First-principles data

With r2SCAN+U, we obtain for Cr1 O12 P3 Ti1 Zn1 (R3c, No. 161) a dE_g/dP of -4.2 meV/GPa, a theoretical volume deformation potential of the band gap aV of 0.63 eV, a theoretical volume deformation potential of the minimum direct band gap of 0.27 eV, a d ln M/d ln V of 0.07 and a B of 150 GPa.
With r2SCAN meta-GGA, we obtain for YSc2MgAu4 (R-3m) a DOS(EF) (with SOC) of 0.43 per eV per atom.